Calculated properties

Formula & Space group & System & Method & Remark & Result \\
\hline
4H-carborundum & - & Ir atom occupying a Si lattice site, at the h site of Si, total magnetic moment 1 μ_B for q = 0 and 2 μ_B for q = -1 & HSE & - & transition level above valence band (0/-1) 2.30 eV; transition level below conduction band (0/-1) 0.84 eV \\
H$_{2}$O on Mo(110) bearing a (2×1) half layer of O at threefold sites & - & intact molecule, surface coverage 0.89 nm^-2 & RPBE & not checked against measurements & adsorption energy (negative if bound) -0.23 eV \\
indium-doped zinc blende GaN, 50 at.% on the cation sublattice & - & stress-free, Ga$_{24}$In$_{24}$N$_{48}$ SQS supercell, one configuration & LDA & not checked against measurements & lattice constant a 4.695 Å \\
low-density amorphous structure of InGaZnO$_{4}$ at 4.75 grams per cubic centimetre & - & O atom (neighbours Ga at 1.84 Å (which has 4 O), In at 2.16 Å (3 O), In at 2.19 Å (6 O); 2.89 Å from the defect) at an O vacancy (charge +1; the missing O was bonded to 2 In and 1 Zn; nearest metals In at 2.1 Å, Zn at 2.5 Å, In at 2.5 Å, Ga at 3.1 Å and Ga at 3.6 Å) & LAK on r²SCAN geometries & a learned potential made the glass; this form is never the stable one in HSE06 & net s spin on the atom (in its PAW sphere) 0.011 electrons; net p spin on the atom (in its PAW sphere) 0.058 electrons \\
initially unpassivated NiAl(110) with sulfur adsorbed to an areal density of 13.0 atoms/nm² & - & reaction 1/2 S2(g) → S(surface), surface unit cell of 0.92 nm² & r²SCAN+rVV10 & this method missed its lab check; a rebuilt layer, which a real surface needn't reach & mean reaction energy (from zero up to this coverage) -1.98 eV; mean reaction energy (from 8.7 per nm² up to this coverage) -1.44 eV \\
R-type WS$_{2}$ homobilayer switching from AbA BcB to AbA CaC stacking by interlayer sliding & - & under -2% biaxial strain, stacking listed bottom to top, anions in uppercase & rev-vdW-DF2 & not checked against measurements & lattice constant (fixed at the lone layer's with this strain) 3.107 Å; change in the electrostatic potential step (vacuum above minus below) 107.5 mV; switchable 2D polarization (half the magnitude of the change in the vertical dipole per area) 0.476 pC/m; 2D elastic constant C11 of one layer 174.6 N/m; 2D elastic constant C12 of one layer 35.4 N/m \\
loss of one Cl atom from adsorbed SiCl$_{2}$(CH$_{3}$)$_{2}$ to the W(110) surface, leaving SiCl(CH$_{3}$)$_{2}$* and Cl* & - & - & optB88-vdW//rev-vdW-DF2 & not checked against measurements & reaction energy (each species adsorbed separately) -1.74 eV \\
rutile germanium(IV) oxide & P4$_{2}$/mnm, #136 & Cr interstitial defect & HSE & a lower state may be missing; less sure for a partly filled d or f shell; the host's gap may be too narrow; this method missed its lab check & transition level above valence band (+3/+2) 3.09 eV; transition level below conduction band (+3/+2) 0.71 eV \\
hydroxylated monoclinic HfO2(001), with 7.6 bridging OH per nm² & - & band of the O-H stretch of hydrogen-bonded OH bonded to two Hf (the lower in wavenumber of 2 such; one mode per cell) at the reacting site after the step O-H* + SiMe3(NMe2) → O-SiMe3* + HNMe2, 1.1 nm² cell & rev-vdW-DF2 & the product may have lower forms & mean length of the stretching bonds 1.004 Å \\
clean C54-TiSi$_{2}$(001) & - & surface Ti atom (bonded to 7 Si, and to C and Co of the adsorbate; 0.1 Å below the adsorbate-free surface's top heavy atom) beside intact adsorbed CoCp(CO)2, surface coverage 0.64 nm⁻² & r²SCAN ΔSCF on r²SCAN+rVV10 geometries & its lab check passed, but had no case like this; the thin slab distorts; the surface is metastable, as it has a lower form; its calibration, in a metal, may not carry over; at best metastable, as a reacted form is lower; a bond of the surface opens & core-level Ti 2p3/2 binding energy (from the Fermi level, calibrated to one measured line) 453.89 eV \\
Co/Si-terminated CoSi(100) with one Co atom 0.1 Å below the surface replaced by Ru & - & - & r²SCAN+rVV10 on rescaled rev-vdW-DF2 geometries & the same calculation in rev-vdW-DF2 missed its lab check on pure metals; the slab may have a lower magnetic state & segregation energy (from the like site 4.3 Å deep, negative if this site is favored) -0.45 eV \\
reaction HCl + Ga(OH)$_{2}$(NH$_{2}$)(H$_{2}$O) → NH$_{3}$ + GaCl(OH)$_{2}$(H$_{2}$O) in aqueous solution & - & 1 molar in pure water, molecules treated as undissociated, explicit solvent omitted & r²SCAN-D4/SMD//B3LYP-D4 & checked against only a few measurements & Gibbs energy of reaction at 25 °C -23.7 kJ/mol \\